DFT results

According to GGA-PBEsol, a (100) slab of tetragonal ZrInAl2 intermetallic (space group #119) (film 6.0 angstroms in thickness) has a work function of 4.21 eV.
At the EAM (force field) level, orthorhombic Pt7Cu5 intermetallic (space group #25) shows a bulk modulus of 202 GPa.
According to DFT-LDA, orthorhombic barium strontium silicide BaSrSi(100) surface (space group #62) (film 4.2 angstroms in thickness) (remark: doubtful: it includes the strain energy of another functional's geometry) has a surface energy of 0.74 J/m².
According to PBEsol+DMFT, orthorhombic calcium manganese ruthenium phosphide CaMnRuP2 (space group #22) has a largest lasting moment of a d shell in the paramagnet of 0.948 μB, a largest instantaneous moment of a d shell of 2.087 μB and a mass enhancement of the quasiparticles of 1.820.
According to r2SCAN+rVV10, a substitutional nickel impurity at the gold site (Ni(Au)) in orthorhombic Rb3AuSn4 intermetallic (space group #59) (1 of 4 replaced) has a net spin moment of the cell of 1 μB and a largest spin moment on one atom of 0.503 μB.
At the mBEEF level, tetragonal LaPd2Al2 intermetallic (space group #129) shows a density of states within about 0.4 eV of the Fermi level of 0.691 states/eV per atom.
According to r²SCAN, VRh2 (space group Pnma) has a volume of 13.6 Å³ per atom.
According to HSE, monoclinic Ba6NO3F2(010) surface (space group #12) (film 5.9 angstroms in thickness) has a calculated band gap of 0.00 eV.